Calculated properties

Q: What does r2SCAN on r2SCAN+rVV10 geometries give for a Cl atom (bonded to Ta; Cl-Ta 2.29 Å; one of 2 alike) of intact adsorbed TaCl5 on fluorinated monoclinic HfO2(-111) surface (18.3 F/nm²) (areal coverage of 0.76 per square nanometer) (remark: the surface is metastable, as it has a lower form; partly dissociated, with a bond stretched by over 18%; a bond of the surface opens)?
A: The Bader charge of Cl (ground state) is -0.47 e, the Bader charge of Cl (with the core hole, counting its charge) is 0.12 e and the adsorbate's gain of Bader electrons with the core hole (which overstates the charge transfer) is 0.11.